{"compound": "CsRe(H3PO4)(HPO4)2", "space_group": "P-1", "method": "r2SCAN shifted to the HSE06 gap", "direct absorption edge (α = 1 μm⁻¹) [eV]": 3.34, "calculated absorption edge offset above E_g [eV]": 0.00, "direct absorption edge (α = 10 μm⁻¹) [eV]": 3.34, "coefficient of direct absorption for 589 nm light [per μm]": 0.00, "ideal solar cell efficiency η (thickness L = 0.5 μm, direct absorption) [%]": 0.5}
{"compound": "KTl2UBr6", "space_group": "R3", "method": "r2SCAN+U shifted to the HSE06 gap", "direct absorption edge (α = 1 μm⁻¹) [eV]": 3.08, "calculated absorption edge offset above E_g [eV]": 0.04, "direct absorption edge (α = 10 μm⁻¹) [eV]": 3.50, "coefficient of direct absorption for 589 nm light [per μm]": 0.00, "ideal solar cell efficiency η (thickness L = 0.5 μm, direct absorption) [%]": 3.5}
{"compound": "Sr4Ta2O9", "space_group": "P21/c", "method": "r2SCAN shifted to the HSE06 gap", "direct absorption edge (α = 1 μm⁻¹) [eV]": 5.55, "calculated absorption edge offset above E_g [eV]": 0.25, "direct absorption edge (α = 10 μm⁻¹) [eV]": 5.80, "coefficient of direct absorption for 589 nm light [per μm]": 0.00, "ideal solar cell efficiency η (thickness L = 0.5 μm, direct absorption) [%]": 0.0}
{"compound": "Pm6TeO12", "space_group": "R-3", "method": "r2SCAN shifted to the HSE06 gap", "remark": "4f levels left out", "direct absorption edge (α = 1 μm⁻¹) [eV]": 4.57, "calculated absorption edge offset above E_g [eV]": 0.20, "direct absorption edge (α = 10 μm⁻¹) [eV]": 5.71, "coefficient of direct absorption for 589 nm light [per μm]": 0.00, "ideal solar cell efficiency η (thickness L = 0.5 μm, direct absorption) [%]": 0.0}
{"compound": "AcHCl2", "space_group": "P21/m", "method": "r2SCAN shifted to the HSE06 gap", "direct absorption edge (α = 1 μm⁻¹) [eV]": 5.63, "calculated absorption edge offset above E_g [eV]": 0.37, "direct absorption edge (α = 10 μm⁻¹) [eV]": 5.71, "coefficient of direct absorption for 589 nm light [per μm]": 0.00, "ideal solar cell efficiency η (thickness L = 0.5 μm, direct absorption) [%]": 0.0}
{"compound": "SrAl4Sb2O12", "space_group": "I4/m", "method": "r2SCAN shifted to the HSE06 gap", "direct absorption edge (α = 1 μm⁻¹) [eV]": 5.84, "calculated absorption edge offset above E_g [eV]": 0.54, "direct absorption edge (α = 10 μm⁻¹) [eV]": 6.42, "coefficient of direct absorption for 589 nm light [per μm]": 0.00, "ideal solar cell efficiency η (thickness L = 0.5 μm, direct absorption) [%]": 0.0}
{"compound": "Ga3AlO6", "space_group": "R-3", "method": "r2SCAN shifted to the HSE06 gap", "direct absorption edge (α = 1 μm⁻¹) [eV]": 5.46, "calculated absorption edge offset above E_g [eV]": 0.18, "direct absorption edge (α = 10 μm⁻¹) [eV]": 6.22, "coefficient of direct absorption for 589 nm light [per μm]": 0.00, "ideal solar cell efficiency η (thickness L = 0.5 μm, direct absorption) [%]": 0.0}
{"compound": "α-ScO(OH)", "space_group": "Pnma", "method": "r2SCAN shifted to the HSE06 gap", "direct absorption edge (α = 1 μm⁻¹) [eV]": 6.84, "calculated absorption edge offset above E_g [eV]": 0.30, "direct absorption edge (α = 10 μm⁻¹) [eV]": 7.10, "coefficient of direct absorption for 589 nm light [per μm]": 0.00, "ideal solar cell efficiency η (thickness L = 0.5 μm, direct absorption) [%]": 0.0}
{"compound": "Rb2AcReN4", "space_group": "Pmn21", "method": "r2SCAN shifted to the HSE06 gap", "direct absorption edge (α = 1 μm⁻¹) [eV]": 3.45, "calculated absorption edge offset above E_g [eV]": 0.44, "direct absorption edge (α = 10 μm⁻¹) [eV]": 3.68, "coefficient of direct absorption for 589 nm light [per μm]": 0.00, "ideal solar cell efficiency η (thickness L = 0.5 μm, direct absorption) [%]": 1.6}
{"compound": "Bi2PdZrO6", "space_group": "C2", "method": "r2SCAN shifted to the HSE06 gap", "direct absorption edge (α = 1 μm⁻¹) [eV]": 2.80, "calculated absorption edge offset above E_g [eV]": 0.19, "direct absorption edge (α = 10 μm⁻¹) [eV]": 3.47, "coefficient of direct absorption for 589 nm light [per μm]": 0.00, "ideal solar cell efficiency η (thickness L = 0.5 μm, direct absorption) [%]": 6.2}
{"compound": "RbPbYCl6", "space_group": "P-31c", "method": "r2SCAN shifted to the HSE06 gap + SOC", "direct absorption edge (α = 1 μm⁻¹) [eV]": 4.78, "calculated absorption edge offset above E_g [eV]": 0.05, "direct absorption edge (α = 10 μm⁻¹) [eV]": 4.78, "coefficient of direct absorption for 589 nm light [per μm]": 0.00, "ideal solar cell efficiency η (thickness L = 0.5 μm, direct absorption) [%]": 0.0}
{"compound": "Li10Se4S", "space_group": "R-3m", "method": "r2SCAN shifted to the HSE06 gap", "direct absorption edge (α = 1 μm⁻¹) [eV]": 4.56, "calculated absorption edge offset above E_g [eV]": 0.74, "direct absorption edge (α = 10 μm⁻¹) [eV]": 5.23, "coefficient of direct absorption for 589 nm light [per μm]": 0.00, "ideal solar cell efficiency η (thickness L = 0.5 μm, direct absorption) [%]": 0.0}
{"compound": "C8H12Cl2CuN6", "space_group": "P21/c", "method": "r2SCAN+rVV10 shifted to the HSE06 gap", "direct absorption edge (α = 1 μm⁻¹) [eV]": 4.08, "calculated absorption edge offset above E_g [eV]": 0.50, "direct absorption edge (α = 10 μm⁻¹) [eV]": 5.32, "coefficient of direct absorption for 589 nm light [per μm]": 0.00, "ideal solar cell efficiency η (thickness L = 0.5 μm, direct absorption) [%]": 0.0}
{"compound": "C16H20O2", "space_group": "P-1", "method": "r2SCAN+rVV10 shifted to the HSE06 gap", "direct absorption edge (α = 1 μm⁻¹) [eV]": 3.82, "calculated absorption edge offset above E_g [eV]": 0.07, "direct absorption edge (α = 10 μm⁻¹) [eV]": 3.82, "coefficient of direct absorption for 589 nm light [per μm]": 0.00, "ideal solar cell efficiency η (thickness L = 0.5 μm, direct absorption) [%]": 0.2}
{"compound": "K2RhAgH6", "space_group": "P-3m1", "method": "r2SCAN shifted to the HSE06 gap", "direct absorption edge (α = 1 μm⁻¹) [eV]": 3.50, "calculated absorption edge offset above E_g [eV]": 0.33, "direct absorption edge (α = 10 μm⁻¹) [eV]": 3.74, "coefficient of direct absorption for 589 nm light [per μm]": 0.00, "ideal solar cell efficiency η (thickness L = 0.5 μm, direct absorption) [%]": 1.7}
{"compound": "SrGaPaO5", "space_group": "C2/c", "method": "r2SCAN shifted to the HSE06 gap", "direct absorption edge (α = 1 μm⁻¹) [eV]": 5.78, "calculated absorption edge offset above E_g [eV]": 0.39, "direct absorption edge (α = 10 μm⁻¹) [eV]": 6.17, "coefficient of direct absorption for 589 nm light [per μm]": 0.00, "ideal solar cell efficiency η (thickness L = 0.5 μm, direct absorption) [%]": 0.0}
{"compound": "Ga2(SO4)(TeO3)(OH)2", "space_group": "P21/m", "method": "r2SCAN+rVV10 shifted to the HSE06 gap", "direct absorption edge (α = 1 μm⁻¹) [eV]": 6.08, "calculated absorption edge offset above E_g [eV]": 0.03, "direct absorption edge (α = 10 μm⁻¹) [eV]": 6.13, "coefficient of direct absorption for 589 nm light [per μm]": 0.00, "ideal solar cell efficiency η (thickness L = 0.5 μm, direct absorption) [%]": 0.0}
{"compound": "NaLiCaCl4", "space_group": "Imma", "method": "r2SCAN+rVV10 shifted to the HSE06 gap", "direct absorption edge (α = 1 μm⁻¹) [eV]": 7.12, "calculated absorption edge offset above E_g [eV]": 0.22, "direct absorption edge (α = 10 μm⁻¹) [eV]": 7.69, "coefficient of direct absorption for 589 nm light [per μm]": 0.00, "ideal solar cell efficiency η (thickness L = 0.5 μm, direct absorption) [%]": 0.0}
{"compound": "SiCH2Cl3", "space_group": "P21/c", "method": "r2SCAN+rVV10 shifted to the HSE06 gap", "direct absorption edge (α = 1 μm⁻¹) [eV]": 7.19, "calculated absorption edge offset above E_g [eV]": 0.30, "direct absorption edge (α = 10 μm⁻¹) [eV]": 7.44, "coefficient of direct absorption for 589 nm light [per μm]": 0.00, "ideal solar cell efficiency η (thickness L = 0.5 μm, direct absorption) [%]": 0.0}
{"compound": "LiErP4O12", "space_group": "C2/c", "method": "r2SCAN shifted to the HSE06 gap", "remark": "4f levels left out", "direct absorption edge (α = 1 μm⁻¹) [eV]": 8.63, "calculated absorption edge offset above E_g [eV]": 0.54, "direct absorption edge (α = 10 μm⁻¹) [eV]": 9.16, "coefficient of direct absorption for 589 nm light [per μm]": 0.00, "ideal solar cell efficiency η (thickness L = 0.5 μm, direct absorption) [%]": 0.0}
{"compound": "Cs2DyErSe4", "space_group": "P-3m1", "method": "r2SCAN+rVV10 shifted to the HSE06 gap", "remark": "4f levels left out", "direct absorption edge (α = 1 μm⁻¹) [eV]": 3.43, "calculated absorption edge offset above E_g [eV]": 0.80, "direct absorption edge (α = 10 μm⁻¹) [eV]": 3.56, "coefficient of direct absorption for 589 nm light [per μm]": 0.00, "ideal solar cell efficiency η (thickness L = 0.5 μm, direct absorption) [%]": 1.1}
{"compound": "Cu3NiO(PO4)2", "space_group": "P21/c", "method": "r2SCAN+U shifted to the HSE06 gap", "direct absorption edge (α = 1 μm⁻¹) [eV]": 3.65, "calculated absorption edge offset above E_g [eV]": 0.07, "direct absorption edge (α = 10 μm⁻¹) [eV]": 3.92, "coefficient of direct absorption for 589 nm light [per μm]": 0.00, "ideal solar cell efficiency η (thickness L = 0.5 μm, direct absorption) [%]": 0.7}
{"compound": "CsBiMo2O8", "space_group": "P-3", "method": "r2SCAN shifted to the HSE06 gap + SOC", "direct absorption edge (α = 1 μm⁻¹) [eV]": 4.22, "calculated absorption edge offset above E_g [eV]": 0.01, "direct absorption edge (α = 10 μm⁻¹) [eV]": 4.23, "coefficient of direct absorption for 589 nm light [per μm]": 0.00, "ideal solar cell efficiency η (thickness L = 0.5 μm, direct absorption) [%]": 0.0}
{"compound": "SrPbU2O8", "space_group": "R-3m", "method": "r2SCAN shifted to the HSE06 gap", "direct absorption edge (α = 1 μm⁻¹) [eV]": 3.40, "calculated absorption edge offset above E_g [eV]": 0.27, "direct absorption edge (α = 10 μm⁻¹) [eV]": 3.66, "coefficient of direct absorption for 589 nm light [per μm]": 0.00, "ideal solar cell efficiency η (thickness L = 0.5 μm, direct absorption) [%]": 1.4}